| compound | system | method | remark | net Mo GPC at 100 °C [atoms/nm²] |
|---|---|---|---|---|
| Mo(C₆H₆)(CO)₃ + O₂ + NH₃ thermal ALD of Mo on an Mo(110) substrate, reactants dosed in the order listed | doses: 10 Pa for 2 s then 100 Pa for 10 s then 100 Pa for 10 s, with 5 s purges | a mean-field microkinetic model on RPBE//rev-vdW-DF2 (worse than guessing on published processes) | this model missed its lab check; the model has no sink for the precursor's carbon, so any that stays limits growth; saturation is unsure, as dense layers rebuild the surface; no growth of Mo, with solid Mo4O11 favoured; that may be false, as this functional puts deposition too far uphill; the lack of growth may be false, as a ligand can't leave in the model | 0.00 |